Calculated properties

We ran TASK on the Al-for-Si substitution at an undercoordinated Si site (three Si–N back bonds, one dangling bond) near the interface in SiO2-capped Si3N4 (z = 2.0 Å into amorphous Si3N4, with z = 0 at interface 1) (remark: one site in one model; one charge is only metastable; the glass itself may hold the carrier; includes a wider rearrangement of the stack; the same calculation in HSE06 missed its lab check) and found that its transition level above valence band of amorphous Si3N4 (+2/+1) is -0.05 eV, its transition level above valence band of amorphous Si3N4 (+2/0) is -0.28 eV and its transition level above valence band of amorphous Si3N4 (+1/0) is -0.51 eV.
We ran RPBE//rev-vdW-DF2 on the decomposition of adsorbed SiCl3OC(CH3)(CHC(CH3)(O)) to adsorbed acetylacetonate and adsorbed SiCl3 on the ruthenium/silicon-terminated (110) face of RuSi in the CsCl structure (acac: acetylacetonate) (remark: not checked against measurements; a lower, chelated state may have been missed) and found that its reaction energy (each species adsorbed separately) is -0.70 eV.
When an O atom (neighbours Ga at 2.00 Å (which has 5 O), Zn at 2.03 Å (5 O), Zn at 2.08 Å (4 O), In at 2.10 Å (4 O); 2.91 Å from the defect) at an O vacancy (charge +2; the missing O was bonded to 1 In, 1 Ga and 1 Zn; nearest metals In at 2.6 Å, Zn at 2.9 Å and Zn at 3.4 Å) in InGaZnO4 (amorphous, low density, 5.24 g/cm³) is calculated with r²SCAN with a full core hole (remark: such values missed their lab check; a learned potential made the glass; includes a lasting rearrangement of the glass), the shift of the onset of the O K-edge absorption (relative to the same atom without the defect) is -1.36 eV and the shift of the centroid of the O K-edge absorption (relative to the same atom without the defect) is -0.31 eV.
When the H–O complex (H(i)–O(i)) in baddeleyite (ZrO2) (charge 0, spin 1/2, about C1 symmetry, nucleus: Zr with 8 O at 2.06 to 2.31 Å, 2.2 Å from the atom with the most spin) is calculated with PBEsol on HSE06 geometries (remark: this charge is never the stable one), the quadrupole coupling eQVzz/h of ⁹¹Zr is 19.4 MHz and the net spin on the atom (in its Voronoi cell) is -0.005 electrons.
We ran one-shot HSE06 on r²SCAN+rVV10 orbitals and geometries on a free-standing (100)-cut slab of Pbca TiO2 (brookite) containing 6 layers of metal atoms (indices for (a, b, c) = (9.2, 5.4, 5.1) Å, substitutional NH on O sites, 1 per 28 Å² on each side) (remark: not checked against measurements; sensitive to the arrangement of H; one-shot gaps come out too wide in this compound; the k-mesh can miss a band edge) and found that its electron affinity (mean of both faces) is 3.49 eV and its calculated band gap (counting any surface states) is 3.5 eV.
We ran r²SCAN (VASP) on Ga-site As at the (111) ESF in GaAs in F-43m (defect charge of 0) (remark: not checked against measurements) and found that its segregation energy (on the site nearest the fault plane, negative if bound) is -0.114 eV, its segregation energy (on the lowest site near the fault, negative if bound) is -0.115 eV and its change in the fault energy per 1% of sites (of the Ga sites, estimated for a dilute random solution) is -3.6 mJ/m².
We ran CCSD(T)//PBE0-D3(BJ) on the gas-phase reaction SiH2(NHtBu)2 + HF → SiHF(NHtBu)2 + H2 and found that its reaction enthalpy at 298 K is -150.1 kJ/mol.
When the aqueous cleavage of the B-N bond of B(OH)2-NHB(NH2)2 (a cluster model of boron nitride) by OH⁻ (3 further explicit waters, etchant at 1 mol/L, associative path) is calculated with LC-ωPBE-D3(BJ)/SMD//B3LYP-D4 (remark: this method missed its lab check), the Gibbs energy barrier at 25 °C (largest rise from the reactants or any minimum reached first) is 67.1 kJ/mol and the log10 of the Eyring rate per bond in s⁻¹ (25 °C, 1 mol/L of etchant) is 1.0.
When the decomposition of SiH2I2* into SiH2I* and I* over Si/Ti-terminated TiSi2(131) in the C54 phase (lattice constants ordered a < b < c) is calculated with harmonic transition-state theory on optB88-vdW//rev-vdW-DF2 (remark: the same calculation in rev-vdW-DF2 missed its lab check on barriers; an adsorbate has partly split; it probably has a faster way to split), the log10 of the forward rate constant in s⁻¹ (200 °C) is 11.4, the log10 of the forward rate constant in s⁻¹ (300 °C) is 11.6 and the log10 of the forward rate constant in s⁻¹ (400 °C) is 11.7.
When the nitrogen–magnesium neutral-atom pair in isolation (classical trajectories on the repulsive branch of the lowest potential curve found, N impinging on stationary Mg, laboratory impact energy) is calculated with scalar-relativistic r²SCAN (remark: not checked against measurements), the nuclear stopping cross section (at 158 eV) is 128 eV Å², the nuclear stopping cross section (at 473 eV) is 193 eV Å², the nuclear stopping cross section (at 1576 eV) is 272 eV Å² and the nuclear stopping cross section (at 4729 eV) is 296 eV Å².
We ran r²SCAN+rVV10 on an O vacancy near the interface of GeO2 on Ge(001) (1.9 Å into the amorphous GeO2 from interface 1, total charge 0, reaction: Ge-Ge + H2 → Ge-H + H-Ge) (remark: one path at one site in one model; not checked against measurements) and found that its forward barrier is 2.22 eV, its reverse barrier is 1.71 eV and its reaction energy (final less initial state) is 0.51 eV.
When AlMe3 adsorbed on InP(100)-(2×2), ending in P dimers with one H each (adsorbed without dissociation, 0.72/nm²) is calculated with rev-vdW-DF2//r²SCAN+rVV10 (remark: not checked against measurements; counts from the monomer, though the vapour can be largely dimers; at best metastable, as a reacted form is lower in r2SCAN+rVV10), the adsorption energy (negative if bound) is -0.97 eV.
We ran optB88-vdW//rev-vdW-DF2 on the reaction Al(CH3CH(CH2)CH3)(EtCp)* → Al(CH3CH(CH2)CH3)* + (EtCp)* on Al/Co-terminated CoAl(110) (remark: the same calculation in rev-vdW-DF2 missed its lab check; the program warned about an electronic state) and found that its activation barrier from the adsorbed reactant is 0.44 eV.
We ran r2SCAN on cleavage on the (111) plane of C in Fd-3m (cut between atomic planes 1.54 Å apart) and found that its largest atomic magnetic moment (at a rigid opening of 1.05 Å) is 0.30 μB, its largest atomic magnetic moment (at a rigid opening of 1.4 Å) is 0.47 μB, its largest atomic magnetic moment (at a rigid opening of 1.9 Å) is 0.52 μB, its largest atomic magnetic moment (at a rigid opening of 2.6 Å) is 0.54 μB, its largest atomic magnetic moment (at a rigid opening of 3.6 Å) is 0.54 μB and its largest atomic magnetic moment (rigidly separated, far apart) is 0.54 μB.
When the initial uptake of Mo(CO)6 with no inhibitor on clean Cu(111) vs. amorphous SiO2 with 4.1 OH/nm² (precursor gas at 10 Pa) is calculated with transition-state theory on optB88-vdW//r²SCAN+rVV10 (no better than guessing on published processes) (remark: r2SCAN+rVV10 missed its lab check on sticking probabilities; first steps on ideal surfaces, not a film's selectivity; one patch of a glass that a learned potential made; the limits are for a further step that takes 1 s or no time; the slab has a lower form; this approach missed its lab check on selectivity; uptake on Cu(111) may be too high), the lower limit of log10 of the uptake rate on Cu(111) over that on SiO2 (150 °C) is 3.1, the lower limit of log10 of the uptake rate on Cu(111) over that on SiO2 (250 °C) is 0.1, the lower limit of log10 of the uptake rate on Cu(111) over that on SiO2 (350 °C) is -2.0, the upper limit of log10 of the uptake rate on Cu(111) over that on SiO2 (150 °C) is 7.1, the upper limit of log10 of the uptake rate on Cu(111) over that on SiO2 (250 °C) is 6.6 and the upper limit of log10 of the uptake rate on Cu(111) over that on SiO2 (350 °C) is 6.2.
When the reaction C4H11O3Si* + H* → Si(nBu)(OH)3 at a full inhibitor layer of butyltrihydroxysilane (bound by Si(nBu)(OH)3 + OH* → SiC4H11O3* + H2O; 3.6 per nm²) on a-Al2O3 slab with 7.2 surface OH per nm² (slab cell with a surface area of 1.11 nm²) is calculated with r²SCAN+rVV10 (remark: one patch of a glass that a learned potential made; the slab has a lower form), the H-O distance at the transition state (a bond that the reaction forms) is 1.17 Å, the O-H distance at the transition state (a bond that the reaction breaks) is 1.28 Å and the lower bound on the transition state's imaginary frequency is 629 cm-1.
When Sb(NMe2)3 adsorbed on α-cristobalite SiO2(101) with 4.9 single silanols per nm² (coverage 0.61 per nm², reacted: SbC6H19N3 (with H from the surface, on O)) is calculated with r²SCAN+rVV10 (remark: this method missed its lab check; other products may be lower), the reactive adsorption energy from the gas (negative if exothermic) is -1.32 eV.
We ran ωB97M-V//ωB97X-D3(BJ) on the gas-phase dissociative ionization e⁻ + Zn(OSiMe3)2 → Zn(OSiMe3) + OSiMe3⁺ (rearranged) + 2 e⁻ (remark: not checked against measurements) and found that its thermochemical threshold energy at 0 K is 10.37 eV.
When a Zn atom (bonded to 4 O; 3.53 Å from the defect) at an O vacancy (charge 0; the missing O was bonded to 3 Ga; nearest metals Ga at 1.5 Å, Ga at 1.7 Å, Ga at 2.6 Å, Ga at 3.4 Å and Zn at 3.4 Å) in amorphous In-Ga-Zn oxide (In:Ga:Zn = 1:2:1) is calculated with r2SCAN (remark: such values missed their lab check; a learned potential made the glass), the quadrupole coupling C_Q of ⁶⁷Zn is -21.3 MHz and the field-gradient asymmetry η is 0.40.
We ran r2SCAN on the N-for-O substitution in amorphous In-Ga oxide with 2 In to every 1 Ga (charge +1, as N bonded to an O, with O bonded to In at 2.22 Å, In at 2.50 Å, and N bonded to Ga at 2.05 Å, In at 2.16 Å, In at 2.32 Å) (remark: a learned potential made the glass) and found that its O-N bond length is 1.515 Å, its highest harmonic wavenumber of the defect's atoms, with the host held is 755 cm-1, its Bader charge of that O is -0.87 e and its Bader charge of that N is -0.89 e.
We ran r²SCAN+rVV10 on Yb-doped wurtzite GaN with Yb on 16.7% of cation sites (zero stress, one Ga40Yb8N48 special quasirandom structure (SQS), single-domain) and found that its clamped-ion piezoelectric constant e33 is -0.85 C/m², its internal-strain part of the piezoelectric constant e33 is 2.16 C/m² and its clamped-ion elastic constant C33 is 398 GPa.
When an O atom (bonded to 1 In and 2 Ga; 3.04 Å from the defect) at an O vacancy holding one H (charge +1; as H on metal; the missing O was bonded to 3 Ga and 1 Zn; nearest metals Ga at 1.8 Å, Ga at 2.2 Å, Ga at 2.3 Å, Zn at 2.3 Å and Ga at 2.9 Å) in non-crystalline In–Ga–Zn oxide with [In]:[Ga]:[Zn] = 1:3:2 is calculated with LAK on r²SCAN geometries (remark: such values missed their lab check; a learned potential made the glass), the quadrupole coupling C_Q of ¹⁷O is 3.87 MHz.
We ran LDA on wurtzite-type GaN with beryllium substituted on 16.7% and zirconium on 16.7% of the cation sites (fully relaxed, single Ga32Be8Zr8N48 SQS) (remark: not checked against measurements) and found that its electromechanical coupling kt² is 10.3 %.
We ran rev-vdW-DF2 on r²SCAN+rVV10 geometries on one H2 molecule in hydrogenated amorphous Si network (H12Si108) in which 10% of the atoms are H (lowest-energy site in one cell, centered 2.32 Å from the nearest atom of the pristine glass, shortest H–H contact 2.17 Å) (remark: not checked against measurements; a learned potential made the glass) and found that its solution energy (from the free gas, negative if bound) is -0.07 eV.